Simulation summary

Formula; Space group; Case; Functional; Remark; Result
Ta0.5Au0.5; Im-3m; random alloy; r²SCAN; The cell didn't keep the structure that is given, since it was strained by 19%, so its values are those of a distorted form; formation energy 0.01 eV per atom
CrxMn1−xAs (x = 0.5); P6_3/mmc, hexagonal; disordered solid solution; r²SCAN; -; formation energy -0.42 eV per atom
CdCON2H4Cl2; P-1; O on N's site, site 2i at 0.23 0.84 0.42; r²SCAN+rVV10 with HSE06 band edges; -; 300 K emission peak width (FWHM) for capture of a VBM hole by the 0 charge state 0.70 eV
Ba5Sb4; Cmce, orthorhombic; germanium on the antimony site, site 8f at 0 0.11 0.61, in the growth that favours it most; r²SCAN+rVV10 with HSE06 band edges; further charges may be stable; "energy of formation for net charge 0 with the electron chemical potential at the VBM 0.55 eV; energy of formation for net charge -1 with the electron chemical potential at the VBM 0.67 eV"
Ti3CN2; Immm, orthorhombic; (001) facet, top layer TiN, then TiC; r²SCAN; -; surface energy per unit area 2.86 J m-2
Mo4ThRb4O16; C2/c, monoclinic; barium on the rubidium site, site 8f at 0.23 0.25 0.65, in the growth that favours it most; r²SCAN with HSE06 band edges; further charges may be stable; E_form (EF at midgap) -0.44 eV
SnSr6O8; Fm-3m, cubic; oxygen-site vacancy, site 24e at 0.21 0 0; r²SCAN with HSE06 band edges; further charges may be stable; 300 K emission peak width (FWHM) for capture of a VBM hole by the +1 charge state 0.58 eV
SnHfTe4; Cmc2_1, orthorhombic; -; r²SCAN+rVV10; -; "E above hull 22 meV per atom; crystal binding energy relative to isolated atoms 3.93 eV per atom; theoretical density 7.05 g/cm^3; heat of formation with spin-orbit effects included -0.560 eV per atom"